DFT results

Pd1 S2 V1(11-20) surface (P-6m2) (d_slab = 4.6 Å) was studied in HSE06, where its work function φ equals 4.83 eV.
A neutral C interstitial in TiCo2Al5 (I4/mmm) (32-atom cell, from the pure elements) was studied in LDA (remark: doubtful: it includes the strain energy of another functional's geometry), where its energy of formation equals 0.08 eV.
Within r2SCAN, Co2 Fe1 Ni2(110) surface (I4mm) (d_slab = 3.5 Å) is found to have a surface energy γ of 2.45 J/m².
CoPt3 (I4/mmm) was studied in MEAM (force field), where its bulk modulus K equals 256 GPa.
Within r2SCAN, Au1 Cu1 O4 Rb10 Te2 (I4/mmm) is found to have a formation energy from the elements of -1.20 eV atom⁻¹.
Within r2SCAN, Co2PtNi (I4/mmm) is found to have a lattice parameter a of 3.592 Å, a unit cell dimension c of 7.464 Å, a crystallographic density Dx of 12.82 g/cm^3, a mean NN distance of 2.540 Å and a shortest interatomic distance of 2.540 Å.
Within r2SCAN, Ba4Sr2N3H3 (C2/m) is found to have a Voigt–Reuss–Hill shear modulus of 20.62 GPa, a VRH Young's modulus of 51.82 GPa, an alloy formation enthalpy from the P-3m1 parent compounds Ba2NH and Sr2NH of 4.570 meV/atom, a Poisson's ratio (Hill) of 0.257, a vL (polycrystal) of 3.591 km s⁻¹ and a transverse elastic wave velocity in the polycrystal of 2.055 km s⁻¹.
Co1 Ge2 Ru1 Y1(100) surface (I-4m2) (d_slab = 4.0 Å) was studied in rMGGAC (remark: doubtful), where its largest local spin magnetic moment μ_spin equals 1.638 μB.
Within optB86b-vdW, S1 Se7 Ta1 W3 (Cm) (remark: doubtful: it includes the strain energy of another functional's geometry) is found to have a formation energy from the elements of -0.66 eV atom⁻¹.
Within PET-OMat-S (machine-learned potential), the Gd_Sc defect in wolframite-type ScTaO4 (1-in-4 replacement) is found to have a substitution energy E_sub of 0.17 eV.
Within DD-r2SCANH, Ba2 Hf1 Te4 (P2_1/m) is found to have a calculated max. energy gap near EF of 2.745 eV and a calculated energy of the lowest unoccupied state relative to the highest occupied state of 2.745 eV.
Ga2 Se1 Si1(110) surface (I-42d) (d_slab = 6.0 Å) was studied in PBEsol, where its IP equals 4.99 eV.